r²SCAN gives a (110)-oriented double perovskite barium indium tantalate surface (terminated by 2 O, with Ba2InTaO2 beneath) a change in distance of the outermost O atoms from the slab midplane on relaxation of -0.14 Å. r²SCAN with HSE06 band edges gives antisite Sn on the Te sublattice in SnTe3O8 (Ia-3) (remark: further charges may be stable) a (0/-) thermodynamic transition level above the valence band edge of 2.49 eV, a (0/-) thermodynamic transition level below the conduction band edge of 2.16 eV, a (-/2-) thermodynamic transition level above the valence band edge of 2.86 eV and a (-/2-) thermodynamic transition level below the conduction band edge of 1.79 eV.